Simulation summary

With TPSS, we obtain for ordered K$_{0.5}$Rb$_{0.5}$H (P4/mmm) (remark: doubtful: it includes the strain energy of another functional's geometry) a formation energy referenced to the Fm$\bar{3}$m phases of RbH and KH of 8.471 meV per atom.